Computed values

| Formula | Case | Functional | Mean Bader net atomic charge on zirconium [e] |
|---|---|---|---|
| monoclinic (P21/c) ZrO2 with La on 6.25% of the cation sites and Ta on 6.25% of the cation sites | clamped to the polar phase's (001) plane at -2% biaxial strain, in its own lowest orientation, one quasi-random Zr28La2Ta2O64 cell | r²SCAN+rVV10 | 2.67 |